{"formula": "tungsten digermanide (WGe2)", "sg": "#139", "xc": "AM05", "remark": "doubtful: it includes the strain energy of another functional's geometry", "E_f [eV per atom]": -0.03}
{"formula": "Hf6C5", "sg": "#12", "xc": "PBE", "E_f [eV per atom]": -0.95}